Simulation summary

Within r2SCAN on HSE06 geometries, copper at a substitutional site (CuSi) in diamond cubic Si (Fd-3m) (charge 0, spin 1/2, about Cs symmetry, nucleus: Si with 4 Si at 2.35 to 2.36 Å, 3.86 Å from the atom with the most spin, mean of 2 alike) (remark: not the lowest state that a search found; not HSE06's ground state; may be spin-contaminated; sensitive to the k-mesh; the isotropic part lacks core polarization) is found to have a ²⁹Si isotropic hyperfine coupling constant of -16.5 MHz and a ²⁹Si dipolar hyperfine coupling T (A∥ = a_iso + 2T) of -4.13 MHz.

Within optB88-vdW//r2SCAN+rVV10, a full inhibitor layer of (tert-butyl)(dimethylamino)dimethylsilane (bound by SiMe2(tBu)(NMe2) + H* → SiC6H15* + C2H7N) on amorphous Al2O3 with 7.2×10¹⁴ OH/cm² (1.11 nm² surface unit cell, packing density 1.8 molecules/nm²) (remark: r2SCAN+rVV10 missed its lab check on layers' densities and losses; one patch of a glass that a learned potential made; the slab has a lower form; this layer may not form) is found to have an average reaction energy per molecule of -1.37 eV and a reaction energy for reinstating the most weakly bound molecule in the layer of -1.37 eV.

Within rev-vdW-DF2, the reaction HCl* → Cl* + H* on Al/Ni-terminated NiAl(110) precovered with 8.5 Cl per nm² (lateral cell area: 0.94 nm²) (remark: not checked against measurements) is found to have a ΔEr (each adsorbed species calculated separately) of 0.21 eV.

Within r2SCAN+rVV10, Ti(NMe2)4 adsorbed on hydroxylated monoclinic ZrO2(-111), with 4.5 bridging OH per nm² (undissociated, 0.75 molecules/nm²) (remark: a bond of the surface opens) is found to have a surface deformation energy of 1.12 eV, a distortion energy of the adsorbate, E_dist,ads of 1.42 eV, an interaction energy between the deformed adsorbate and the deformed surface of -4.24 eV and a nonlocal correlation contribution to the adsorption energy (dispersion) of -1.03 eV.

Within HSE06 on r2SCAN geometries, the three-layer twin on (111) in BeSe (F-43m) (both boundaries taken together) is found to have a −eΔφ across the fault, going toward the cation face (φ = electrostatic potential) of -0.009 eV.

Within DLPNO-CCSD(T)/CBS//B3LYP-D4 plus ωB97M-V/SMD solvation, Zr–N bond cleavage in Zr(OH)3-NH2 (a cluster model of an oxidized zirconium nitride surface) by OH⁻ in aqueous solution (hydrolysis reaction, 3 additional explicit waters, etchant concentration 1 mol/L) (remark: this method missed its lab check; includes the metal's uptake of water; the metal may hold too few waters) is found to have a ΔG(separated reactants → reactant complex) at 25 °C of -111.4 kJ mol⁻¹, a relative Gibbs free energy of the Zr–N cleavage TS at 25 °C (separated reactants = 0) of -67.4 kJ mol⁻¹ and a Gibbs free energy change from the separated reactants to the product complex at 25 °C of -97.9 kJ mol⁻¹.

the reaction Al(CH3)3Cl* → Al(CH3)3* + Cl* on Al-terminated RuAl(100) was studied in rev-vdW-DF2 (remark: this method puts whole depositions too far uphill; an adsorbate has partly split), where its ΔEr (each adsorbed species calculated separately) equals -0.07 eV.

gaseous GaOI⁺ (doublet, cation of: iodooxogallium) was studied in ωB97X-D3(BJ), where its charge on the Ga atom from Hirshfeld population analysis (HPA) equals 0.84 e, its charge on the O atom from Hirshfeld population analysis (HPA) equals -0.11 e, its charge on the I atom from Hirshfeld population analysis (HPA) equals 0.27 e, its Hirshfeld spin population ρ_spin(Ga) equals 0.05, its Hirshfeld spin population ρ_spin(O) equals 0.95 and its Hirshfeld spin population ρ_spin(I) equals 0.00.